Simulation summary

crystal; symmetry; functional; result
ordered Hg0.4Cd0.4Zn0.2Se; I-4m2, No. 119; r2SCAN+rVV10 shifted to the HSE06 gap; "static refractive index n(0) 2.84; ion-clamped dielectric constant 8.06; index of refraction n for 589 nm light 2.82; long-wavelength birefringence 0.042; birefringence Δn at 589 nm 0.201; E_onset (direct absorption, α = 1/μm) 0.82 eV"
BaZrSeS2; P4/mmm, No. 123; r2SCAN+rVV10 shifted to the HSE06 gap; "static refractive index n(0) 2.95; ion-clamped dielectric constant 8.72; index of refraction n for 589 nm light 3.44; long-wavelength birefringence 0.004; birefringence Δn at 589 nm 0.250; E_onset (direct absorption, α = 1/μm) 1.46 eV"
CaMgPuO6; P-31c; r2SCAN shifted to the HSE06 gap with spin–orbit coupling; "static refractive index n(0) 2.22; ion-clamped dielectric constant 4.95; index of refraction n for 589 nm light 2.89; long-wavelength birefringence 0.116; birefringence Δn at 589 nm 0.200; E_onset (direct absorption, α = 1/μm) 1.99 eV"
Sr2LaPuO6 (strontium lanthanum plutonium oxide); P2_1/c, No. 14; r2SCAN shifted to the HSE06 gap; "static refractive index n(0) 1.97; ion-clamped dielectric constant 3.89; index of refraction n for 589 nm light 2.01; long-wavelength birefringence 0.024; birefringence Δn at 589 nm 0.026; Abbe number 32"
Na3Al2(PO4)2F3; Cmc2_1, No. 36; r2SCAN shifted to the HSE06 gap; "static refractive index n(0) 1.51; ion-clamped dielectric constant 2.29; index of refraction n for 589 nm light 1.52; long-wavelength birefringence 0.004; birefringence Δn at 589 nm 0.004; Abbe number 95"
ordered Cs0.5Rb0.5SnSb; P3m1, No. 156; r2SCAN+rVV10 shifted to the HSE06 gap; "static refractive index n(0) 3.23; ion-clamped dielectric constant 10.4; index of refraction n for 589 nm light 3.96; long-wavelength birefringence 0.380; birefringence Δn at 589 nm 1.182; E_onset (direct absorption, α = 1/μm) 0.86 eV"
CsSnS3 (cesium tin sulfide); P-1, No. 2; r2SCAN+rVV10 shifted to the HSE06 gap; "static refractive index n(0) 2.20; ion-clamped dielectric constant 4.86; index of refraction n for 589 nm light 2.33; long-wavelength birefringence 0.254; birefringence Δn at 589 nm 0.324; Abbe number 12"
LiNd4AgO8 (lithium neodymium silver oxide); Cmmm, No. 65; r2SCAN shifted to the HSE06 gap; "static refractive index n(0) 2.14; ion-clamped dielectric constant 4.58; index of refraction n for 589 nm light 2.23; long-wavelength birefringence 0.260; birefringence Δn at 589 nm 0.340; E_onset (direct absorption, α = 1/μm) 2.89 eV"
LiTaO2F2; P21/c; r2SCAN shifted to the HSE06 gap; "static refractive index n(0) 1.83; ion-clamped dielectric constant 3.33; index of refraction n for 589 nm light 1.86; long-wavelength birefringence 0.145; birefringence Δn at 589 nm 0.161; Abbe number 37"
C16H18O4; P2_1/c, No. 14; r2SCAN+rVV10 shifted to the HSE06 gap; "static refractive index n(0) 1.73; ion-clamped dielectric constant 3.01; index of refraction n for 589 nm light 1.78; long-wavelength birefringence 0.224; birefringence Δn at 589 nm 0.255; Abbe number 24"
K2NpO2Br4; C2/m, No. 12; r2SCAN+rVV10 shifted to the HSE06 gap; "static refractive index n(0) 1.80; ion-clamped dielectric constant 3.24; index of refraction n for 589 nm light 1.85; long-wavelength birefringence 0.102; birefringence Δn at 589 nm 0.152; Abbe number 18"
sodium ditellurite; C2/c, No. 15; r2SCAN shifted to the HSE06 gap; "static refractive index n(0) 1.94; ion-clamped dielectric constant 3.75; index of refraction n for 589 nm light 1.99; long-wavelength birefringence 0.148; birefringence Δn at 589 nm 0.173; Abbe number 23"